When a sheet of GeSb2Se2Te2 (+2% uniaxial strain in its plane, at right angles to a shortest lattice vector, other dimensions held) is calculated with DFT (LDA) (remark: doubtful), the ionization energy is 4.65 eV.

We ran DFT-PBEsol on Hf2TiO6 (space group Immm) (same cell size and shape as Hf2ZrO6) and found that its mean distance to the nearest neighbour is 2.156 Å and its mean distance from the Ti site to its 8 nearest neighbours is 2.151 Å.

We ran DFT-PBE on MgCd2ZnS4 (space group Pmmm) (P = 3 GPa) and found that its longest distance from S to its first shell of neighbours is 2.680 Å and its change in volume is -3.594 %.

When Sc2AlN3 (space group Immm) (+3% biaxial strain in the (001) plane) is calculated with r²SCAN+rVV10, the volume is 10.9 Å³/atom.

We ran r²SCAN+rVV10 on MoCrO6 (space group Amm2) and found that its energy of formation is -1.78 eV/atom.

When cubic VC (+2% (001) biaxial strain, out-of-plane dimension fixed) is calculated with GFN1-xTB (tight binding), the energy relative to the unstrained cell is 12.92 meV/atom and the mean in-plane stress, positive in tension is 9.334 GPa.

When CdZnSSe (space group Cm) is calculated with DFT (LDA), the volume is 23.0 Å³/atom.

When GaY3N4 (space group P3m1) is calculated with DFT-PBE (remark: doubtful), the static permittivity is 15.1.

When Ba3CdSn4O12 (space group Pmm2) is calculated with DFT-PBEsol, the mean electron mass is 0.24 m_e.

We ran DFT-PBE on Ta2O5 (space group Pmmn) and found that its hole mass (harmonic mean over directions) is 2.308 m_e.

We ran DFT-PBE on Pt3NiGe2Si2 (space group Pm) and found that its density of states within about 0.2 eV of the Fermi level is 0.277 states/eV per atom.

When a sheet of TiSe2 is calculated with WC, the work function is 5.42 eV.

We ran DFT-PBE on half-Heusler TiCoSb (space group F-43m) (+1.2% biaxial strain in the (111) plane) and found that its lowest optical phonon at the zone centre (negative if imaginary) is 220.7 cm⁻¹, its mean electronic relative permittivity is 20.64 and its long-wavelength refractive index (mean over directions) is 4.543.

When LaSc2S4Cl (space group P4/mmm) is calculated with DFT-PBE, the lowest optical phonon at the zone centre (negative if imaginary) is 40.34 cm⁻¹.

When InPb (space group R-3m) is calculated with DFT-PBE, the density of states at the Fermi level is 0.467 states/eV per atom, the mean Fermi velocity is 11.88 10⁵ m/s, the shear modulus (Hill average) is 8.02 GPa, the Young's modulus (Hill average) is 22.46 GPa, the elastic constant C11 is 51.25 GPa and the elastic constant C12 is 31.35 GPa.

We ran PET-OMat-S (machine-learned potential) on Sc6In2CN (space group Fm-3m) and found that its volume is 18.4 Å³/atom.

When Al2InN3 (space group Immm) is calculated with DFT-PBE, the volume is 10.1 Å³/atom.

When Cs5Cd2As3 (space group I4/mmm) is calculated with DFT (r2SCAN), the lattice constant a is 5.308 Å, the lattice constant c is 25.88 Å, the density is 5.074 g/cm³ and the mean distance to the nearest neighbour is 3.378 Å.

When Mg2SSe (space group P-4m2) is calculated with DFT (LDA), the mean electronic relative permittivity is 4.469, the long-wavelength refractive index (mean over directions) is 2.114 and the birefringence (extraordinary less ordinary index) is 0.000.

When SrC2N2Se2 (space group C2/c) ([001] axis strained uniaxially by -2.4%) is calculated with DFT-PBEsol, the lattice constant a is 10.42 Å, the lattice constant b is 6.734 Å, the lattice constant c is 7.920 Å, the density is 3.557 g/cm³, the mean distance to the nearest neighbour is 1.562 Å and the shortest distance from C to its first shell of neighbours is 1.188 Å.

We ran DFT-PBE on Mo3N2 (space group R3m) and found that its density of states within about 0.2 eV of the Fermi level is 0.542 states/eV per atom.

We ran MACE-MPA-0 (machine-learned potential) on MnFeSb2O6 (space group Cm) (remark: doubtful: it relaxed to a cell whose proportions differ from the given one's by over 8%; without LO-TO splitting) and found that its top optical phonon is 602 cm-1.

When TiNbSi2 (space group Cmmm) is calculated with DFT-PBEsol, the lowest optical phonon at the zone centre (negative if imaginary) is 64.85 cm⁻¹.

When an atomically thin sheet of InCl3 is calculated with DFT-PBEsol, the energy of formation is -1.19 eV/atom.